DFT (LDA) gives the (100) face of perovskite SrIrO₃ (8.4 Å film) (remark: doubtful: it includes the strain energy of another functional's geometry) a γ_surf of 1.72 J m-2. DFT (PBEsol) gives the (100) face of orthorhombic Co₃Ni (space group Pmmn) (6.0 Å film) a γ_surf of 2.54 J m-2. DFT (PBEsol) predicts that the (100) face of tetragonal YbFe₄Ge₂ (space group P4₂/mnm) (7.1 Å film) has a γ_surf of 1.99 J m-2. MACE-MPA-0 (machine-learned potential) gives the (112̄0) face of rhombohedral Ga₃Al₂P₄Sb (space group R3m) (7.9 Å film) a γ_surf of 0.60 J m-2. optB88-vdW gives the (112̄0) face of trigonal Cs₃F₂Cl (space group P3̄m1) (11.0 Å film) (remark: doubtful: it includes the strain energy of another functional's geometry) a γ_surf of 0.34 J m-2. MACE-MPA-0 (machine-learned potential) predicts that the (100) face of tetragonal Hf₄Se (space group I4̄2d) (4.1 Å film) has a γ_surf of 1.53 J m-2. DFT (r2SCAN) predicts that the (100) face of tetragonal CaNi₂In₂ (space group I4/mmm) (6.5 Å film) has a γ_surf of 0.97 J m-2. TM gives the (001) face of tetragonal NbCoSi (space group P4/nmm) (18.5 Å film) a γ_surf of 2.86 J m-2. DFT (PBEsol) predicts that the (010) face of monoclinic Ca₂Cu₂Ga (space group C2/c) (5.6 Å film) has a γ_surf of 0.90 J m-2. revTPSS gives the (010) face of orthorhombic LiAlSe₂ (space group Pna2₁) (8.3 Å film) (remark: doubtful: it includes the strain energy of another functional's geometry) a γ_surf of 0.45 J m-2. PET-OMat-S (machine-learned potential) predicts that the (001) surface of LaRhSn2 (space group Cmcm) (6.9 Å film) has a γ_surf of 0.85 J m-2. optPBE-vdW gives the (100) face of tetragonal Pt₄Au (space group I4/m) (9.4 Å film) (remark: doubtful: it includes the strain energy of another functional's geometry) a γ_surf of 1.77 J m-2. HSE12 gives the (112̄0) face of trigonal Y₃AsS₂ (space group P3̄m1) (7.9 Å film) (remark: doubtful: it includes the strain energy of another functional's geometry) a γ_surf of 1.22 J m-2. HISS gives the (010) face of orthorhombic IrPTe (space group Pca2₁) (12.1 Å film) (remark: doubtful: it includes the strain energy of another functional's geometry) a γ_surf of 0.99 J m-2. vdW-DF-C09 predicts that the (100) surface of In3Ga2Sn2 (space group C2/m) (10.2 Å film) (remark: doubtful: it includes the strain energy of another functional's geometry) has a γ_surf of 0.62 J m-2. DFT (r2SCAN) gives the (010) surface of InGa4As5 (space group Cm) (6.1 Å film) a γ_surf of 0.71 J m-2. DFT (r2SCAN) gives the (100) surface of LaAu2ZnAl (space group I-4m2) (6.3 Å film) a γ_surf of 1.20 J m-2. hybrid DFT (HSE06) gives the (101) face of tetragonal NaAlH₄ (space group I4₁/a) (9.0 Å film) a γ_surf of 0.20 J m-2. PET-OMat-S (machine-learned potential) predicts that the (100) surface of EuAu2Ge2 (space group I4/mmm) (8.8 Å film) has a γ_surf of 0.70 J m-2. hybrid DFT (HSE06) gives the (10-11) surface of Pt2Sn3 (space group R-3c) (11.1 Å film) (remark: doubtful: it includes the strain energy of another functional's geometry) a γ_surf of 1.05 J m-2. DFT (r2SCAN) predicts that the (100) surface of USbSe (space group P4/nmm) (6.1 Å film) has a γ_surf of 0.92 J m-2. MACE-MPA-0 (machine-learned potential) predicts that the (100) face of orthorhombic CaO₂ (space group Pna2₁) (7.0 Å film) has a γ_surf of 1.29 J m-2. MACE-MPA-0 (machine-learned potential) gives the (110) face of tetragonal Ta₄WMo₅ (space group P4/mmm) (9.0 Å film) a γ_surf of 2.82 J m-2. PET-OMat-S (machine-learned potential) predicts that the (101) face of tetragonal Co₂ZnAl₃ (space group P4/mmm) (5.5 Å film) has a γ_surf of 1.76 J m-2. SevenNet-0 (machine-learned potential) gives the (010) face of monoclinic Zr₂FeSi₂ (space group C2/m) (5.8 Å film) a γ_surf of 2.20 J m-2. r2SCAN+D3(BJ) predicts that the (100) face of tetragonal TiWCu (space group P4/nmm) (7.8 Å film) has a γ_surf of 3.44 J m-2. DFT (PBEsol) predicts that the (112̄0) face of hexagonal InSnSb (space group P6₃mc) (8.5 Å film) has a γ_surf of 0.47 J m-2. PET-OMAD-S (machine-learned potential) gives the (101̄1) face of rhombohedral Pt₂Cu (space group R3̄m) (11.6 Å film) a γ_surf of 1.65 J m-2. hybrid DFT (HSE06) predicts that the (001) surface of SrHN (space group Cmcm) (13.6 Å film) has a γ_surf of 0.31 J m-2. vdW-DF-cx gives the (110) face of tetragonal Sr₃MgIn₂ (space group P4/mmm) (8.6 Å film) (remark: doubtful: it includes the strain energy of another functional's geometry) a γ_surf of 0.76 J m-2. DFT (PBEsol) predicts that the (110) surface of HfRuSb (space group F-43m) (4.4 Å film) has a γ_surf of 1.62 J m-2. HISS predicts that the (001) surface of BaTeS3 (space group Pnma) (16.5 Å film) (remark: doubtful: it includes the strain energy of another functional's geometry) has a γ_surf of 0.27 J m-2.